Simulation summary

amorphous MoO₃ slab model of molybdenum native oxide with 4.1 OH/nm² compared to an amorphous SiO₂ slab with 4.1 OH/nm², initial uptake of bis(cyclopentadienyl)dihydridomolybdenum with no inhibitor, under 10 Pa of precursor; transition-state theory on optB88-vdW//r2SCAN+rVV10 (no better than guessing on published processes) (remark: r2SCAN+rVV10 missed its lab check on sticking probabilities; first steps on ideal surfaces, not a film's selectivity; one patch of a glass that a learned potential made; the limits are for a further step that takes 1 s or no time; the slab has a lower form; this approach missed its lab check on selectivity; uptake on SiO2 may be too high; uptake on oxidised Mo is rough); lower bound on log₁₀(r_Mo,ox/r_SiO₂) for oxidized Mo at 250 °C: -8.9; lower bound on log₁₀(r_Mo,ox/r_SiO₂) for oxidized Mo at 350 °C: -8.0